First-principles data

The reaction SiH4(g) + NH2* → NH(SiH3)* + H2(g) (exchange with a surface group; the two bonds swap partners) at a surface Al atom on otherwise clean AlN(10-10) (a neighbouring N bears H, 1.23 nm² cell) was studied in r²SCAN+rVV10 (remark: other bonds change too), where its QTAIM (Bader) charge of the reacting N atom at the transition state equals -1.80 e and its QTAIM (Bader) charge of the reacting Si atom at the transition state equals 2.86 e.